Computed values

Q: What does GGA-PBEsol give for Hf₃P₄ (R-3m, No. 166) (on the lattice of Th3P4)?
A: The DOS within ~0.2 eV of E_F is 0.613 states/eV per atom.

Q: What does MS-PBEl give for Pd₃Al (I4/mmm, No. 139)?
A: The DOS within ~0.2 eV of E_F is 0.519 states/eV per atom and the ⟨v_F⟩ is 4.777 10⁵ m/s.

Q: What does LDA give for B2 FeSi?
A: The DOS within ~0.2 eV of E_F is 0.358 states/eV per atom.

Task: estimate the r²SCAN result for SrPtZn₂ (R-3m, No. 166) (on the lattice of SrPtAl2).
Answer: DOS within ~0.2 eV of E_F 0.443 states/eV per atom, ⟨v_F⟩ 6.223 10⁵ m/s, ħω_p (directional average) 5.261 eV, unscreened plasma energy in the basal plane 6.261 eV, Drude ħω_p (c-axis component) 2.155 eV and orientation-averaged ρλ product 14.66 10⁻¹⁶ Ω m²